First-principles data

α-quartz germanium dioxide (space group P3₁21), F–vacancy defect pair (F(O)–v(O)), charge 0, spin 1/2, about C1 symmetry, nucleus: Ge with 2 O at 1.78 to 1.79 Å, 2.77 Å from the atom with the most spin; HSE06 (remark: this charge is never the stable one; the isotropic part lacks core polarization); germanium-73 hyperfine tensor eigenvalue closest to zero: -465 MHz; principal HFCC A(⁷³Ge), intermediate in magnitude: -472 MHz; ⁷³Ge principal hyperfine coupling constant (largest in magnitude): -505 MHz
diamond-cubic Ge (space group Fd-3m), Ga on Ge's site next to N on Ge's site, at the measured lattice, charge -1, spin 1/2, about C3v symmetry, nucleus: Ge with 4 Ge at 2.44 to 2.50 Å, 2.5 Å from the atom with the most spin, mean of 6 alike; HSE06 (remark: the cell is far too small for this state; sensitive to the k-mesh; rough, as it's sensitive to the k-mesh; the isotropic part lacks core polarization); germanium-73 hyperfine tensor eigenvalue closest to zero: -12.6 MHz; principal HFCC A(⁷³Ge), intermediate in magnitude: -13.3 MHz; ⁷³Ge principal hyperfine coupling constant (largest in magnitude): -15.0 MHz